## zinc-blende CdS, interstitial tantalum atom ($\mathrm{Ta_{i}}$)
r²SCAN results
remark: this charge state isn't settled
r$_{min}$(Ta–S), charge state q = +3: 2.29 Å

## substitutional Ta on the W site of freestanding single-layer Janus WSSe (2H phase)
HSE results
remark: such sites, shapes and spins missed their lab check
separation between the Ta atom and its closest neighbour, S, for q = +1: 2.43 Å
Bader net charge on tantalum in charge state +1: 1.79 e
total spin moment, charge state 0: 1 μB
separation between the Ta atom and its closest neighbour, S, for q = 0: 2.42 Å
Bader net charge on tantalum in charge state 0: 1.77 e
total spin moment, charge state -1: 0.0 μB

## 3R-MoS$_2$, interstitial tantalum atom ($\mathrm{Ta_{i}}$)
r²SCAN+rVV10 results
r$_{min}$(Ta–S), charge state q = +3: 2.42 Å